1. Au (gold) (Fm-3m, No. 225), stretched along [110], otherwise unconstrained: r2SCAN lowest phonon frequency (over a small supercell's wavevectors without the translations, negative if imaginary, at 3.8% tensile strain) 1.14 THz
2. gas-phase dissociation TiMeCl3 → TiCl3 + CH3: ωB97M-V//ωB97X-D3(BJ) (remark: not checked against measurements) bond dissociation energy at 0 K 2.11 eV
3. zinc-blende indium phosphide (F-43m, No. 216), interstitial H atom, defect charge of +1: r2SCAN (remark: such values missed their lab check, which had only other elements; one k-point can split like atoms by about 0.3 eV) initial-state P 2p binding-energy shift from the perfect crystal (one atom 1.4 Å from the defect's centre) 0.76 eV, initial-state In 3d binding-energy shift from the perfect crystal (one atom 2.1 Å from the defect's centre) 0.84 eV, initial-state In 3d binding-energy shift from the perfect crystal (mean over 3 atoms 3.2 Å from the defect's centre) 0.28 eV, initial-state P 2p binding-energy shift from the perfect crystal (mean over 3 atoms 3.5 Å from the defect's centre) 0.43 eV, initial-state P 2p binding-energy shift from the perfect crystal (mean over 6 atoms 4.3 Å from the defect's centre) 0.26 eV, initial-state In 3d binding-energy shift from the perfect crystal (mean over 2 atoms 4.5 Å from the defect's centre) 0.28 eV
4. interstitial C in a bcc Mo Σ27 (1 -4 1)/(-11 -4 5) asymmetric GB with 35.4° misorientation, number 64 of 67 candidate sites, most stable first, ranked by a machine-learned force field, solute areal density 0.79 nm⁻²: RPBE (remark: not checked against measurements) segregation energy from its most stable site in bulk Mo (negative if bound) -0.26 eV
5. InGaZnO<sub>4</sub> in a low-density amorphous state at 5.24 g/cm³, O atom (bonded to 1 In, 1 Ga and 1 Zn; 3.92 Å from the defect) at interstitial H (charge +1; as a hydroxyl; nearest metals Zn at 2.4 Å, In at 2.5 Å, In at 2.7 Å, In at 2.7 Å and Zn at 3.6 Å): r2SCAN (remark: such values missed their lab check; a learned potential made the glass) quadrupole coupling C_Q of ¹⁷O 4.80 MHz, field-gradient asymmetry η 0.80
6. gas-phase dissociative ionization e⁻ + Ga(CH2Ph)Cl2 → GaCl2⁺ + CH2Ph + 2 e⁻: B2GP-PLYP-D3(BJ)//ωB97X-D3(BJ) (remark: not checked against measurements; spin-contaminated) thermochemical threshold energy at 0 K 10.95 eV
7. wurtzite Al<sub>0.75</sub>Sc<sub>0.25</sub>N alloyed with Ga at 8.33% of the cation sites, (0001) growth plane, -1% biaxial strain, disorder represented by a single quasi-random Al<sub>32</sub>Sc<sub>12</sub>Ga<sub>4</sub>N<sub>48</sub> supercell: PBEsol (remark: the same calculation in r2SCAN+rVV10 missed its lab check) electromechanical coupling kt² 11.4 %
8. monoclinic HfO2 (P21/c), interstitial Sn, in the lowest form on its migration path: r2SCAN (remark: not checked against measurements) lowest principal value of the elastic dipole (positive if it expands the crystal) (charge 0) 12.8 eV, middle principal value of the elastic dipole (positive if it expands the crystal) (charge 0) 28.2 eV, highest principal value of the elastic dipole (positive if it expands the crystal) (charge 0) 33.3 eV